With DFT-r2SCAN, we obtain for the Ga vacancy paired with antisite Zn on the Ga sublattice (V$_\text{Ga}$–Zn$_\text{Ga}$) in InGaZnO$_{4}$ (IGZO) (space group P2/m) (ordered-cation model, N↑ − N↓ equivalent to 4 μB at q = +2 and 3 μB at q = +1) (remark: the same atoms are lower as another defect; one charge would lose its carrier to a band; depends on the cell's size; from an extrapolated curve; such barriers missed their lab check, and real ones can be far lower) a Marcus capture barrier (electron capture at charge +2) of 2.44 eV and a Marcus capture barrier (hole capture at charge +1) of 0.30 eV.
Calculations on La substituting for Al paired with C substituting for Al (La$_\text{Al}$–C$_\text{Al}$) in alpha-alumina (charge -1, C1 symmetry, atom: the defect's C, with 2 O as neighbours) with DFT-r2SCAN yield an on-site force constant (stiffest axis, with all other atoms held) of 36.8 eV/Å², an on-site force constant (middle axis, with all other atoms held) of 30.1 eV/Å² and an on-site force constant (softest axis, with all other atoms held) of 9.80 eV/Å².
Calculations on a cluster of 4 Al atoms on the clean rutile TiO$_{2}$(110) surface (most stable configuration found, no reaction with the surface) with r2SCAN+rVV10 (remark: this method missed its lab check; an atom lies within the surface; the lowest form lies wholly beneath the top layer; depends on the slab's thickness) yield an energy per atom relative to the bulk metal of -0.94 eV, a binding energy per atom against free atoms (positive if bound) of 4.68 eV and an energy to split into adsorbed clusters of 2 and 2 atoms of -1.27 eV.
With DFT-HSE06, we obtain for N on O's site with added H near the interface of amorphous HfO2 on amorphous In3GaZn2O8 (0.5 Å into the amorphous In3GaZn2O8 from interface 1) (remark: one site in one model; the passivant doesn't stay bonded at the defect) a net spin moment (charge state +4) of 2 μB and a largest Hirshfeld spin of one atom, on N (charge state +4) of 1.27 μB.
With r2SCAN ΔSCF on r2SCAN+rVV10 geometries, we obtain for a C atom (bonded to 3 H and N; 1.5 Å above the adsorbate-free surface's top heavy atom; one of 2 alike) of intact adsorbed Hf(NEtMe)4 on bixbyite In$_{2}$O$_{3}$ exposing an adsorbate-free (111) plane (θ = 0.56 nm⁻²) (remark: its lab check passed, but had no case like this) a core-level C 1s binding energy (from the vacuum level of the adsorbate-free surface, calibrated to one measured line) of 290.97 eV.
With harmonic transition-state theory on r2SCAN+rVV10//rev-vdW-DF2, we obtain for the reaction Ru(tmm)(CO)3* → Ru(CH2C(CH)CH2)(CO)3* + H* on Al-terminated RuAl(100) precovered with 16.1 H per nm² (1.61 nm² cell, tmm: trimethylenemethane) (remark: the same calculation in rev-vdW-DF2 missed its lab check on clean surfaces' barriers; any barrier to entering the layer is left out; may be too fast, as any rise to the separated fragments isn't counted) a log10 of the reaction probability per collision from the gas (300 °C, if the layer doesn't block it) of 0.0.
Calculations on BH on Ir(100) with rev-vdW-DF2 (remark: this method missed its lab check) yield a formation energy (against BH3(g) and H2(g)) of -2.65 eV.
Calculations on the removal of one surface atom as WI4(g) on initially clean W(110) after adsorption of 4.7 I atoms per nm² (surface unit cell of 0.85 nm²) with rev-vdW-DF2//r2SCAN+rVV10 (remark: not checked against measurements; an upper bound) yield a removal energy (at the easiest site found, with any ligands taken from the surface) of 11.59 eV.